First-principles data

- NaCsSb (I4/mmm, No. 139), As_Sb, 1 out of 10: PBEsol N(E) within ~0.4 eV of E_F 0.260 states/eV per atom
- A15 PtV3 (Pm-3n, No. 223): HSE06 compression modulus 249 GPa
- antiperovskite InSc3N, Pd_In, x_Pd = 25%: r2SCAN N(E) within ~0.4 eV of E_F 0.450 states/eV per atom
- La2SbSe (P4/mmm), neutral Se vacancy, 32-atom cell, from the pure elements: SevenNet-0 (machine-learned potential) energy of formation 4.52 eV